Calculated properties

## monoclinic magnesium tungsten oxide, ε$_{biax}$ = +1% in the (001) plane
BLYP results
remark: doubtful
direction-averaged hole mass m$_{h}$ (harmonic mean): 3.711 m_e

## 2H-YCuO$_{2}$ (No. 194), ε$_{biax}$ = -3% in the (0001) plane
r2SCAN results
remark: doubtful
direction-averaged hole mass m$_{h}$ (harmonic mean): 4.887 m_e

## Mg$_{4}$CdZnS$_{6}$ (No. 10)
SCAN results
direction-averaged hole mass m$_{h}$ (harmonic mean): 0.793 m_e

## Se (C2221), -3% uniaxial strain along [010], other dimensions held
r2SCAN+D3(BJ) results
remark: doubtful: it relaxed to a cell whose proportions differ from the given one's by over 8%
direction-averaged hole mass m$_{h}$ (harmonic mean): 0.735 m_e
E(ε) − E(0): 2.857 meV per atom
σ$_{uniaxial}$ (tensile > 0): -0.655 GPa
experimental value: unstrained Se (trigonal, P3121): hole mass 1.4 m_e (density-of-states)

## KMgBiI$_{6}$ (No. 149), ε$_{biax}$ = +1% in the (0001) plane
PBEsol results
remark: doubtful
direction-averaged hole mass m$_{h}$ (harmonic mean): 2.199 m_e

## magnesium tetraboride (No. 62), +3.6% biaxial (001) strain at constant perpendicular cell length
PBEsol results
remark: doubtful: the gap is so narrow that the bands may be inverted
direction-averaged hole mass m$_{h}$ (harmonic mean): 0.178 m_e

## ordered In$_{0.25}$Ga$_{0.5}$Al$_{0.25}$Sb (No. 82)
TASK results
direction-averaged hole mass m$_{h}$ (harmonic mean): 0.126 m_e

## Li$_{7}$TaO$_{6}$ (No. 146), +4.5% [11-20]/[1-100] shear strain
LMBJ results
remark: doubtful
direction-averaged hole mass m$_{h}$ (harmonic mean): 5.491 m_e

## AuCd$_{2}$InSe$_{4}$ (No. 8)
HSE06 results
remark: doubtful
direction-averaged hole mass m$_{h}$ (harmonic mean): 0.195 m_e

## C$_{14}$H$_{12}$N$_{2}$Se$_{4}$ (No. 2), under 2 GPa pressure
r2SCAN+D3(BJ) results
direction-averaged hole mass m$_{h}$ (harmonic mean): 2.141 m_e

## digallium pentatelluride (No. 87), +3.38% [001]/[100] shear strain
AM05 results
remark: doubtful
direction-averaged hole mass m$_{h}$ (harmonic mean): 0.305 m_e

## zirconium germanate (No. 47)
r2SCAN+rVV10 results
direction-averaged hole mass m$_{h}$ (harmonic mean): 2.052 m_e

## CdTe2O5 (C2/c)
PBEsol results
remark: doubtful
direction-averaged hole mass m$_{h}$ (harmonic mean): 2.636 m_e

## Ba$_{2}$GaO$_{3}$Br (No. 129), under 9 GPa pressure
HSE06 results
remark: doubtful
direction-averaged hole mass m$_{h}$ (harmonic mean): 1.226 m_e

## chromium sulfide chloride (No. 59), ε$_{biax}$ = +1% in the (001) plane
TASK results
direction-averaged hole mass m$_{h}$ (harmonic mean): 0.570 m_e
largest single-site spin moment (m$_{max}$): 3.042 Bohr magnetons

## In$_{2}$Al$_{4}$P$_{5}$Sb (No. 156)
SCAN results
direction-averaged hole mass m$_{h}$ (harmonic mean): 0.281 m_e

## ScSn$_{2}$TaO$_{6}$ (No. 225)
LDA results
direction-averaged hole mass m$_{h}$ (harmonic mean): 0.362 m_e

## C$_{21}$H$_{12}$OSe$_{2}$ (No. 13)
r2SCAN+D3(BJ) results
direction-averaged hole mass m$_{h}$ (harmonic mean): 1.272 m_e

## RuO4 (C2/c), at 1 GPa
r2SCAN+D3(BJ) results
remark: doubtful
direction-averaged hole mass m$_{h}$ (harmonic mean): 2.180 m_e

## chalcopyrite silver gallium telluride, ε$_{biax}$ = +1% in the (001) plane
r2SCAN results
direction-averaged hole mass m$_{h}$ (harmonic mean): 0.166 m_e
E(ε) − E(0): 0.843 meV per atom
direction-averaged in-plane stress σ$_{ip}$ (positive for tension): 0.459 GPa

## TlH$_{2}$N (No. 11)
r2SCAN-L results
direction-averaged hole mass m$_{h}$ (harmonic mean): 0.869 m_e

## HfPtO$_{4}$ (No. 65), initial space group Cmmm
vdW-DF-cx results
remark: doubtful
direction-averaged hole mass m$_{h}$ (harmonic mean): 1.590 m_e

## K2Au2HfTe4 (C222)
LAK results
direction-averaged hole mass m$_{h}$ (harmonic mean): 0.618 m_e
median optical transition energy: 3.633 eV

## Au2CdSiSe2Te2 (Fmm2)
HSE06 results
remark: doubtful
direction-averaged hole mass m$_{h}$ (harmonic mean): 0.113 m_e